Fe7Pt6 (R-3m) by r2SCAN → shear modulus 61 GPa, modulus of elasticity in tension 167 GPa
In3PTe3 (Pmn21) by r2SCAN → shear modulus 17 GPa, modulus of elasticity in tension 43 GPa
MnMg3Te4 (Pmn21) by r²SCAN+rVV10 → shear modulus 12 GPa, modulus of elasticity in tension 34 GPa
Sc5Sb4Te (I4/m) by r²SCAN+rVV10 → shear modulus 44 GPa, modulus of elasticity in tension 110 GPa
chalcopyrite BeSiN2 by r2SCAN → shear modulus 188 GPa, modulus of elasticity in tension 447 GPa
BeGeAsP (Cc) by r²SCAN+rVV10 → shear modulus 65 GPa, modulus of elasticity in tension 155 GPa
RuY6O12 (R-3) by r2SCAN → shear modulus 64 GPa, modulus of elasticity in tension 168 GPa
ZrMoP (P-62m) by r2SCAN → shear modulus 121 GPa, modulus of elasticity in tension 304 GPa
Sn8Zn4Cd3RuSb16 (I-4) by r²SCAN+rVV10 → shear modulus 19 GPa, modulus of elasticity in tension 50 GPa
Al4Zn5 (I4/mmm) by r2SCAN → shear modulus 30 GPa, modulus of elasticity in tension 81 GPa
Ga2MgSiN4 (Pmn21) by r²SCAN+rVV10 → shear modulus 112 GPa, modulus of elasticity in tension 282 GPa
Ba8Au5 (C2/m) by r2SCAN → shear modulus 7 GPa, modulus of elasticity in tension 19 GPa
CdBeTe2 (Pna21) by r²SCAN+rVV10 → shear modulus 24 GPa, modulus of elasticity in tension 62 GPa
ZrHf5N6 (C2/m) by r2SCAN → shear modulus 165 GPa, modulus of elasticity in tension 413 GPa
Nb5B6 (Cmmm) by r2SCAN → shear modulus 214 GPa, modulus of elasticity in tension 511 GPa
wurtzite-stannite MgCu2SiS4 by r²SCAN+rVV10 → shear modulus 31 GPa, modulus of elasticity in tension 82 GPa
Ga3IrTb (Pnma) by r2SCAN → shear modulus 47 GPa, modulus of elasticity in tension 124 GPa
Ir2Mn5 (C2/m) by r2SCAN → shear modulus 94 GPa, modulus of elasticity in tension 230 GPa
W4NbSi10 (I4/mmm) by PBEsol → shear modulus 184 GPa, modulus of elasticity in tension 433 GPa
FeGeSbO6 (P-31c) by r²SCAN+U → shear modulus 104 GPa, modulus of elasticity in tension 264 GPa
Ga2Ir3Ba (P6/mmm) by r2SCAN → shear modulus 77 GPa, modulus of elasticity in tension 197 GPa
NbNpO4 (C2/c) by r2SCAN → shear modulus 58 GPa, modulus of elasticity in tension 152 GPa
Zr2PSe2 (R-3m) by r²SCAN+D4 → shear modulus 29 GPa, modulus of elasticity in tension 72 GPa
W3O8 (Pbam) by r2SCAN → shear modulus 100 GPa, modulus of elasticity in tension 259 GPa